First-principles data

Formula	Space group	Case	Functional	Remark	Result	measured
La6GaFeO2	Fm-3m	-	PBEsol	not the ground state	bulk modulus B0 73 GPa	-
tetragonal ordered Mg0.5Cd0.5SiP2	I-4	-2.4% (001) biaxial strain	r2SCAN	-	lowest zone-center optical phonon frequency (negative if imaginary) 89.33 1/cm	-
orthorhombic Cd4S3Se2Sn	Imm2	-	HISS	-	V/N 22.0 Å^3/atom	-
rhombohedral InOSc	R-3m	-	HISS	-	V/N 17.5 Å^3/atom	-
rhombohedral Br6K2LaRb	R3	-	MS0	-	calculated band-gap energy 4.75 eV	-
cubic Co2RuSn	Fm-3m	-	PBEsol	-	lowest zone-center optical phonon frequency (negative if imaginary) 165.6 1/cm	-
orthorhombic LaLiSSe2Sr	Cmcm	-	r²SCAN+D3(BJ)-ATM	-	V/N 25.7 Å^3/atom	-
hexagonal gallium nitride	-	+2% (10-10) biaxial strain	Tersoff (force field)	-	total energy per atom referenced to zero strain 10.33 meV atom⁻¹; ⟨σ∥⟩ (tension positive) 7.160 GPa	-
orthorhombic OsPd5	Cmmm	-	MACE-MPA-0 (machine-learned potential)	-	V/N 15.1 Å^3/atom	-
Al3NAs2	I-4m2	-	evGW0@r²SCAN	-	calculated Eg^dir 1.227 eV	-
Hf2WSi6	C222	-	AM05	-	ΔEf -0.58 eV per atom	-
tetragonal CaPtSn	P4/nmm	-	r2SCAN	-	ΔEf -0.82 eV per atom	-
trigonal Cd2MgSrZn2	P-3m1	-	PET-OMAD-S (machine-learned potential)	-	shear modulus (VRH average) 25.54 GPa; Young's modulus (Voigt–Reuss–Hill average) 64.26 GPa; elastic stiffness constant C11 95.91 GPa; elastic stiffness constant C12 40.42 GPa; elastic stiffness constant C13 20.05 GPa; elastic stiffness constant C33 61.95 GPa	-
tetragonal MoNZr	P4/nmm	-	SG4	-	lowest zone-center optical phonon frequency (negative if imaginary) 137.6 1/cm	-
trigonal AgF6SnTl	P312	-	LDA	doubtful: it includes the strain energy of another functional's geometry	ΔEf -2.12 eV per atom	-
monoclinic Bi2O7Si2	C2/m	under 12 GPa	PBEsol	without LO-TO splitting	highest optical phonon frequency at Γ 985 1/cm	-
tetragonal PbSi5Sn2	P-42m	in the Sn2GeSi5 lattice	TPSS	-	calculated band-gap energy 0.00 eV	-
trigonal CGeSn6	P3m1	+2.4% (0001) biaxial strain	HSE03	-	calculated band-gap energy 0.00 eV	-
orthorhombic BaMnN3	Cmcm	-	SevenNet-l3i5 (machine-learned potential)	-	ΔEf -0.56 eV per atom	-
Sc2TeSe3	P1	-3% biaxial strain in the (010) plane	r2SCAN	-	V/N 25.3 Å^3/atom	-
Mo4ZnInC2	P-6m2	-	r2SCAN	-	electronic DOS in a window of about ±0.2 eV centered on the Fermi energy 0.521 states/eV per atom	-
Ba2AgCuS4	P4/mmm	-	PET-OMAD-S (machine-learned potential)	-	shear modulus (VRH average) 27.78 GPa; Young's modulus (Voigt–Reuss–Hill average) 71.27 GPa; Poisson's ratio (Hill) 0.283; longitudinal sound speed in the polycrystalline material 4.318 km s⁻¹; polycrystalline shear wave velocity 2.377 km s⁻¹; Debye temperature from elastic constants 272.5 K	-
hexagonal Fe3Ge2Sn	P6/mmm	-	MS0	-	ΔEf -0.11 eV per atom	-
triclinic Br2I4InNaSr2	P1	-	PBEsol	-	static dielectric constant 9.0	-
trigonal ordered Mg0.5Cd0.5HOCl	P3m1	-	TPSS	-	V/N 14.5 Å^3/atom	-
tetragonal CHf4O3	P4/mmm	-	MACE-MPA-0 (machine-learned potential)	-	ΔEf -2.10 eV per atom	-
tetragonal strontium thioaluminate	I422	-	r²SCANh	-	calculated Eg^dir 5.048 eV	-
cubic strontium ferrate(IV)	-	-	LDA+U	-	V/N 10.9 Å^3/atom	-
LiNbO3-type magnesium titanate	R3c	-	HSE06	-	calculated Eg^dir 5.306 eV	MgTiO3 (R-3): band gap = 3.7 eV (298 K)
ZrIr2Ga	P4/mmm	-	LAK	-	electronic DOS in a window of about ±0.2 eV centered on the Fermi energy 0.317 states/eV per atom	-
cubic AsNiSc	F-43m	in the ScPdAs lattice	LDA (VWN)	-	calculated band-gap energy 0.40 eV	-
Rb2AuBr	Cmcm	-	HSE06	-	V/N 40.7 Å^3/atom	-